Computed values

[RPBE] Ag2NiPd in Pmmm, under biaxial strain of +0.8% in the (010) plane (remark: doubtful): electronic DOS in a window of about ±0.2 eV centered on the Fermi energy = 0.993 states/eV per atom, spin polarization around the Fermi energy = -59.74 %